DFT results

1. periclase (MgO), Mn replacing Mg (Mn_Mg), net charge: +2, number of unpaired electrons: 3: DFT-r2SCAN isotropic on-site force constant of Mn 28.7 eV/Å²